DFT results

compound & symmetry & case & functional & result \\
\hline
ThSbSe & P4/nmm & - & r²SCAN+rVV10 & modulus of rigidity (G) 41 GPa; elastic modulus 107 GPa \\
Ho3Sc2S7 & Cm & - & r²SCAN & V/N 21.0 A^3/atom \\
KSn & I41/acd & temperature: 600, doping: 19 & r²SCAN with spin-orbit coupling & electron conductivity effective mass at 600 K and a carrier concentration of 10¹⁹ cm⁻³ 0.85 m₀; n-type PF_max (600 K, τ = 10 fs) 33.0 μW/(cm K²); best-axis power factor S²σ at optimal electron doping at 600 K for a relaxation time of 10 fs 46.9 μW/(cm K²); m*$_{cond}$ (10¹⁹ holes/cm³, 600 K) 1.27 m₀; p-type PF_max (600 K, τ = 10 fs) 10.8 μW/(cm K²); peak thermoelectric power factor (PF) for holes along the most favourable axis at 600 K with a constant relaxation time of 10 fs 15.3 μW/(cm K²) \\
VIrO$_5$ & C2/c & - & r²SCANh & V/N 13.0 A^3/atom \\
double perovskite TaInBa$_2$O$_6$ & - & - & r²SCAN0 & magnetic moment 0.00 μ_B/atom \\
Sc$_2$PbTe$_4$ & C2/m & temperature: 300, carriers: electrons, doping: 19 & r²SCAN & AMSET peak σS² along the most favourable axis divided by σS² along the least favourable axis at equal n-type doping and 300 K 1.8; peak n-type ZT at room temperature with an assumed lattice thermal conductivity 0.24; electron DP constant 2.0 eV; electronic contribution to the dielectric constant as entered in AMSET 11.7 \\
ordered Ba$_{0.25}$Sr$_{0.75}$O & Pm$\bar{3}$m & - & r²SCAN & magnetic moment 0.00 μ_B/atom \\
Ti$_3$GeO$_8$ & P2/m & temperature: 300, grain: 20 & r²SCAN & lattice contribution to the c-axis thermal conductivity at room temperature from Boltzmann transport theory at the r2SCAN level 4.83 W m-1 K-1 \\